| compound | symmetry | system | functional | remark | result |
|---|---|---|---|---|---|
| F at the Al(111)/TiN(111) coincidence interface with Ti-terminated TiN | - | 1 solute per 0.90 nm², 13:12 surface unit cell match, twist angle 16.1°, TiN strain -1.7% and -1.7% | DFT (PBEsol) | the same calculation in r2SCAN missed its lab check; an idealized interface, with no sites tried inside the TiN; the conductor would break within itself first; the fracture surfaces are metastable | change in ideal work of separation per segregant atom, Rice-Wang thermodynamic model, segregant on the Al fracture surface (negative if embrittling) -1.03 eV |
| oxygen diffusion in bulk body-centered cubic niobium | - | - | RPBE | the same calculation in r2SCAN missed its lab check | migration barrier of interstitial O 0.93 eV |
| pre-reaction complex of the gas-phase protolysis NiCl2 + HI → NiClI + HCl | - | 2S+1 = 3 | ωB97M-V//ωB97X-D3(BJ) | not checked against measurements | H_rel (298 K, separated reactants as zero) -41.4 kJ/mol |
| theta-Al2O3 | C2/m | N on O's site next to interstitial H, charge +1, spin 1/2, on the O site with 3 Al at a mean 1.79 Å, about C1 symmetry, nucleus: O with 3 Al at 1.75 to 1.88 Å, 2.84 Å from the atom with the most spin | r2SCAN on HSE06 geometries | this charge is never the stable one | CQ(¹⁷O) 2.82 MHz; spin density integrated over the atom's Voronoi cell 0.013 electrons |
| amorphous 1:4:1 indium-gallium-zinc oxide | - | Ga atom (bonded to 4 O; 3.18 Å from the defect) at an O vacancy (charge 0; the missing O was bonded to 1 In and 2 Ga; nearest metals In at 1.2 Å, Ga at 1.6 Å, Ga at 3.2 Å, Ga at 3.3 Å and Ga at 3.4 Å) | LAK on r2SCAN geometries | such values missed their lab check; a learned potential made the glass; includes a lasting rearrangement of the glass | ⁷¹Ga quadrupolar coupling constant C_Q -17.5 MHz |
| amorphous 1:3:6 indium-gallium-zinc oxide | - | O atom (bonded to 2 In, 1 Ga and 1 Zn; 2.96 Å from the defect) at an O vacancy holding one H (charge +1; as H on metal; the missing O was bonded to 3 In and 1 Zn; nearest metals In at 2.2 Å, In at 2.5 Å, Zn at 2.5 Å, In at 2.5 Å and In at 3.0 Å) | LAK on r2SCAN geometries | such values missed their lab check; a learned potential made the glass | ¹⁷O quadrupolar coupling constant C_Q 1.82 MHz |
| In-Ga-O in the amorphous phase (In:Ga at. ratio 1:5) | - | Ga atom (bonded to 5 O; to 4 O without the defect; 2.37 Å from the defect) at interstitial H (charge -1; as a hydroxyl; nearest metals Ga at 2.4 Å, Ga at 2.7 Å, In at 2.7 Å, Ga at 2.8 Å and In at 3.2 Å) | LAK on r2SCAN geometries | such values missed their lab check; a learned potential made the glass; it may ionize in a larger cell; metals trap two of the electrons, and in HSE06 such forms are almost never as stable as charge +1; the sign means little, as η is near 1 | ⁷¹Ga quadrupolar coupling constant C_Q 16.9 MHz |
| In-Zn-O in the amorphous phase (In:Zn at. ratio 5:1) | - | O atom (of a hydroxyl; neighbours In at 2.17 Å (which has 5 O), In at 2.25 Å (6 O), In at 2.28 Å (6 O); H at 0.995 Å; 0.99 Å from the defect) at interstitial H (charge -1; as a hydroxyl; nearest metals In at 2.6 Å, In at 2.6 Å, In at 2.7 Å, Zn at 2.9 Å and In at 2.9 Å) | LAK on r2SCAN geometries | such values missed their lab check; a learned potential made the glass; it may ionize in a larger cell; metals trap two of the electrons, and in HSE06 such forms are almost never as stable as charge +1; includes a lasting rearrangement of the glass | ¹⁷O quadrupolar coupling constant C_Q -5.18 MHz; ηQ 0.65 |
| Hf | P63/mmc, #194 | Cl–vacancy complex, equilibrium vacancies, 1 bar HCl + 1 bar H2, compound formation excluded | r2SCAN+rVV10 on rescaled r2SCAN geometries | not checked against measurements | log10 of the chlorine solubility (atoms per host atom) at 100 °C -25.0; log10 of the chlorine solubility (atoms per host atom) at 400 °C -15.7; log10 of the chlorine solubility (atoms per host atom) at 800 °C -11.3 |
| gas-phase dissociative ionization e⁻ + SeMePh → SeMe + Ph⁺ + 2 e⁻ | - | - | ωB97M-V//ωB97X-D3(BJ) | not checked against measurements | thermochemical threshold at 0 K 11.19 eV |
| bare (111) facet of bixbyite-structured Y2O3 | - | top Y atom (originally bonded to 5 O) carrying 3 Cl and 2 CH3CN (the surface has 3 H on its O atoms), lateral cell area of 1.94 nm² | r2SCAN+rVV10 | a state may be metastable | QTAIM charge of the Y atom 2.23 e; total ligand charge from Bader analysis -2.43 e; outward relaxation of the Y atom 0.98 Å; d_min(Y–surface) 2.15 Å; number of bonds anchoring the yttrium atom to the surface that remain 3 |
| N diffusion in bulk fcc Au | - | - | DFT (PBEsol) | the same calculation in r2SCAN missed its lab check | substitutional nitrogen energy relative to the most stable nitrogen state there 0.34 eV; energy of N in the interstitial position above its ground-state configuration there 0.00 eV |
| amorphous SiO2 with 1.4 free OH per nm² | - | ligand transfer O* + SiF4 → O-SiF3* + F*, which hands F to a top Si atom (originally bonded to 4 O), 1.45 nm² cell | transition-state theory on ωB97M-V//r2SCAN+rVV10 | not checked against measurements; one patch of a glass that a learned potential made; the site is in a strained three-membered ring; the surface is metastable, as it has a lower form | log10(rate/s⁻¹) per free site, from the gas at 1 Torr and 150 °C -5.5; log10(rate/s⁻¹) per free site, from the gas at 1 Torr and 250 °C -4.3; log10(rate/s⁻¹) per free site, from the gas at 1 Torr and 350 °C -3.4; log10 of the kinetic constant in s⁻¹ for the adsorbed molecule passing over the barrier at 150 °C -0.1; log10 of the kinetic constant in s⁻¹ for the adsorbed molecule passing over the barrier at 250 °C 2.1; log10 of the kinetic constant in s⁻¹ for the adsorbed molecule passing over the barrier at 350 °C 3.6 |
| RuCl4 + AlH(CH3)2 → RuHCl3 + Al(CH3)2Cl (gas-phase ligand exchange) | - | - | ωB97M-V//ωB97X-D3(BJ) | not checked against measurements; a ground state's spin is unsure | enthalpy change of the reaction at 298 K -159.0 kJ/mol; Gibbs free energy change for the reaction at 100 °C and 1 bar -162.9 kJ/mol; Gibbs free energy change for the reaction at 200 °C and 1 bar -164.3 kJ/mol; Gibbs free energy change for the reaction at 300 °C and 1 bar -165.7 kJ/mol; Gibbs free energy change for the reaction at 400 °C and 1 bar -167.1 kJ/mol |
| C | Fd-3m, #227 | substitutional vanadium impurity, charge 0, spin 1/2, about D2d symmetry, nucleus: V with 12 C at 1.81 to 2.58 Å, part of the defect and with the most spin | r2SCAN on HSE06 geometries | transition-metal guests' couplings missed their lab check; the orbital term is left out, and may be large | A_dip(⁵¹V) (A∥ = A_iso + 2A_dip) -78.4 MHz |
| second intermediate in the aqueous cleavage of the Zr-O bond of Zr(OH)3-OZr(OH)3 (a cluster model of ZrO2) by two HF | - | 3 further explicit waters, etchant at 1 mol/L, its parts already together, a path on which the metal first binds the new group; at this point: with the bond whole and a new group other than water on the metal | ωB97M-V/SMD//B3LYP-D4 | - | bond order (Wiberg) of the new Zr–F linkage 0.61 |